Formula	Symmetry	Theory	S (undoped, τ ∝ 1/DOS, 900 K) [μV/K]
Ag2MgGeSe4	I-4	HSE06 with spin–orbit coupling	-847